Computed values

crystal  system  functional  remark  result
initially bare Mo(110), then modified (added S: 4.8 per nm²)  recoil ejection of S from the surface, kick along the outward normal to the S atom, which has 3 S-Mo bonds to the surface and is outermost, 0.84 nm² cell at 0 K  r2SCAN+rVV10 on r2SCAN geometries  the same calculation in r2SCAN missed its lab check on differences between elements' cohesive energies  vertical dissociation energy for removing a neutral sulfur atom at fixed geometry 6.07 eV
H-terminated Si(111) (initially one H per surface Si) with 7.8 H atoms per nm² replaced by I  recoil ejection of SiI from the surface, center-of-mass impulse on SiI along the outward normal, with its Si atom 2.45 Å below the highest atom and 3 Si-Si bonds to the substrate, cell area 1.15 nm², T = 0 K  PBEsol on r2SCAN geometries  the same calculation in r2SCAN missed its lab check on differences between elements' cohesive energies  energy required to fully detach neutral SiI without re-optimisation of either fragment 5.61 eV
α-quartz SiO2(0001), initially bare and closed by siloxane bridges, with 4.9 HF per nm² added  recoil ejection of Si(OH)2 from the surface, outward momentum normal to the surface imparted to the entire Si(OH)2 moiety, attached via 2 Si–O bonds with its Si lying 1.32 Å beneath the topmost atom, 1.44 nm² simulation cell, 0 K  r2SCAN  not checked against measurements  energy required to fully detach neutral Si(OH)2 without re-optimisation of either fragment 11.52 eV
rearranged form of amorphous Al2O3 with F, then modified (O replaced by 2 F: 0.9 per nm²)  recoil ejection of AlF2 from the surface, kick along the outward normal to the group AlF2 as a whole, which has 2 Al-O bonds to the surface and whose Al lies 1.32 Å below the highest atom, 1.11 nm² cell at 0 K  PBEsol on r2SCAN geometries  not checked against measurements; a learned potential made the glass  energy required to fully detach neutral AlF2 without re-optimisation of either fragment 7.31 eV
(100)-oriented aluminum with 0.8 × 10¹⁴ fluorine atoms/cm² added to its bare surface  recoil ejection of F from the surface, 1.27 nm² slab at 0 K, outermost F launched along the outward normal, 2 bonds to substrate Al  PBEsol on r2SCAN geometries  the same calculation in r2SCAN missed its lab check on differences between elements' cohesive energies  vertical dissociation energy for removing a neutral fluorine atom at fixed geometry 5.51 eV
initially bare monoclinic HfO2(-111), then modified (O replaced by 2 F: 0.8 per nm²)  recoil ejection of HfF from the surface, kick along the outward normal to the group HfF as a whole with ligands that it shared with its neighbours, which has 6 Hf-O and 2 F-Hf bonds to the surface and whose Hf lies 1.59 Å below the highest atom, 1.31 nm² cell at 0 K  r2SCAN  not checked against measurements  energy required to fully detach neutral HfF without re-optimisation of either fragment 20.10 eV
uncovered Cu2O(111) substrate  recoil ejection of O from the surface, O bonded to 4 Cu atoms of the slab and 1.14 Å lower than the highest atom, initial velocity along the outward normal, 1.24 nm² supercell, T = 0 K  HSE06 on r2SCAN geometries  not checked against measurements  vertical dissociation energy for removing a neutral oxygen atom at fixed geometry 6.34 eV
bare Ir(111) surface  recoil ejection of Ir from the surface, kick polar angle 25° measured from the outward normal, azimuth drawn at random among open directions, outermost Ir having 9 Ir–Ir bonds to the surface, cell of 0.76 nm² at 0 K  PBEsol on r2SCAN geometries  the same calculation in r2SCAN missed its lab check on differences between elements' cohesive energies  vertical dissociation energy for removing a neutral iridium atom at fixed geometry 10.39 eV
initially bare Ge(100), with buckled dimers (p(2×2)), then modified (added HCl: 6.3 per nm²)  recoil ejection of Cl from the surface, kick along the outward normal to the Cl atom, which has 1 Cl-Ge bond to the surface and is outermost, 1.28 nm² cell at 0 K  RPBE on r2SCAN geometries  the same calculation in r2SCAN missed its lab check on differences between elements' cohesive energies  vertical dissociation energy for removing a neutral chlorine atom at fixed geometry 3.52 eV
oxygen-modified monolayer MoS2 with 5.7 O per nm²  recoil ejection of SO3 from the surface, kick along the outward normal to the group SO3 as a whole with ligands that it shared with its neighbours, which has 1 S-Mo, 1 S-O and 1 O-Mo bonds to the surface and whose S lies 1.18 Å below the highest atom, 1.40 nm² cell at 0 K  HSE06 on r2SCAN geometries  not checked against measurements  energy required to fully detach neutral SO3 without re-optimisation of either fragment 5.92 eV
bare bixbyite Y2O3(111)  recoil ejection of O from the surface, kick along the outward normal to the O atom, which has 3 O-Y bonds to the surface and is outermost, 1.94 nm² cell at 0 K  PBEsol on r2SCAN geometries  not checked against measurements  vertical dissociation energy for removing a neutral oxygen atom at fixed geometry 9.88 eV
uncovered In0.5Ga0.5As(110) substrate  recoil ejection of As from the surface, out-of-plane outward kick to As, surface bonds 2 As-Ga and 1 As-In, 0.18 Å below the highest atom, 1.46 nm² cell, T 0 K  HSE06 on r2SCAN geometries  not checked against measurements  vertical dissociation energy for removing a neutral arsenic atom at fixed geometry 5.45 eV
hydrogen-terminated Si0.5Ge0.5 (100)-(2×1) with singly capped dimer atoms, modified by adding 4.9 × 10¹⁴ cm⁻² of HF  recoil ejection of H from the surface, primary knock-on atom H, 0.91 Å deeper than the outermost atom, 1 H–Ge bond to the slab, directed along the normal toward vacuum, 1.22 nm² cell, 0 K  r2SCAN  not checked against measurements  vertical dissociation energy for removing a neutral hydrogen atom at fixed geometry 3.42 eV
TiN(100) after 2.8 per nm² N-to-3 F replacements on the bare surface  recoil ejection of F from the surface, F bonded to 4 Ti atoms of the slab and 2.13 Å lower than the highest atom, initial velocity along the outward normal, 0.71 nm² supercell, T = 0 K  PBEsol on r2SCAN geometries  not checked against measurements  vertical dissociation energy for removing a neutral fluorine atom at fixed geometry 6.33 eV
zinc-blende ZnS(110), with one H2S for each top Zn, a third of them split into SH and H  recoil ejection of Zn(SH) from the surface, outward momentum normal to the surface imparted to the entire Zn(SH) moiety, attached via 3 Zn–S bonds with its Zn lying 2.71 Å beneath the topmost atom, 1.22 nm² simulation cell, 0 K  r2SCAN+rVV10 on r2SCAN geometries  not checked against measurements  energy required to fully detach neutral Zn(SH) without re-optimisation of either fragment 5.52 eV
initially bare Cu(110), then modified (added N: 16.7 per nm²)  recoil ejection of N from the surface, kick along the outward normal to the N atom, which has 4 N-Cu bonds to the surface and lies 0.05 Å below the highest atom, 0.72 nm² cell at 0 K  PBEsol on r2SCAN geometries  the same calculation in r2SCAN missed its lab check on differences between elements' cohesive energies  vertical dissociation energy for removing a neutral nitrogen atom at fixed geometry 6.45 eV